[r2SCAN+rVV10] RbLiIrCl6 (#149): hole mass (in the ab plane) = 4.6 m_e, hole mass (along c) = 5.8 m_e
[r2SCAN meta-GGA] Ca3Cd2O5 (#12): hole mass (along b) = 0.68 m_e, hole mass (at 12° from [101]) = 16 m_e
[r2SCAN+U+rVV10] KMnVCl6 (#149): hole mass (in the ab plane) = 4.6 m_e, hole mass (along c) = 6.1 m_e
[r2SCAN+rVV10] CsLiTiBr6 (#149): hole mass (in the ab plane) = 3.5 m_e
[r2SCAN+rVV10] C18H20O8P2Pb (C2): hole mass (along b) = 1.7 m_e, hole mass (along c) = 3.0 m_e
[r2SCAN+rVV10] RbKPuCl6 (P-31c): hole mass (in the ab plane) = 19 m_e, hole mass (along c) = 8.6 m_e
[r2SCAN+rVV10] C10H22O2Sn (#2): hole mass (along a) = 1.1 m_e, hole mass (at 8° from c) = 37 m_e
[r2SCAN+rVV10] C9H8Cl2O (#14): hole mass (at 10° from a) = 2.6 m_e, hole mass (at 10° from the normal to the ab plane) = 4.0 m_e, hole mass (along b) = 4.6 m_e
[r2SCAN meta-GGA] TlPb4Sb3O13 (R3m): hole mass (in the ab plane) = 8.6 m_e, hole mass (along c) = 8.0 m_e
[r2SCAN+U+rVV10] Ba2MnBr6 (#14): hole mass (at 9° from the normal to the ab plane) = 20 m_e
[r2SCAN meta-GGA] Sr4RuO6 (#167): hole mass (in the ab plane) = 3.8 m_e, hole mass (along c) = 1.6 m_e
[r2SCAN+rVV10] Na3AgNp2Te6 (#12): hole mass (at 2° from [101]) = 2.3 m_e, hole mass (at 3° from [10−1]) = 5.5 m_e, hole mass (along b) = 5.8 m_e
[r2SCAN+U] Fe15Ge8O36 (#2): hole mass (along b) = 25 m_e
[r2SCAN+rVV10] C12H23BrO3 (#2): hole mass (at 24° from [110]) = 13 m_e, hole mass (at 25° from [1−11]) = 29 m_e, hole mass (at 13° from [1−1−1]) = 44 m_e
[r2SCAN+rVV10] CsSrYCl6 (P312): hole mass (in the ab plane) = 16 m_e, hole mass (along c) = 8.5 m_e
[r2SCAN meta-GGA] Ba2PdCrO6 (#164): hole mass (in the ab plane) = 6.3 m_e, hole mass (along c) = 4.4 m_e